NbV2C2 [R-3m], Vac_C (q = 0) center, 35-atom host supercell, chemical potentials taken from the elemental phases / WC (remark: doubtful: it includes the strain energy of another functional's geometry) / formation energy E_f: 1.74 eV
Pt2PdSi4 [R-3m], N_i (q = 0) center, 28-atom host supercell, chemical potentials taken from the elemental phases / hybrid DFT (HSE06) (remark: doubtful: it includes the strain energy of another functional's geometry) / formation energy E_f: 1.09 eV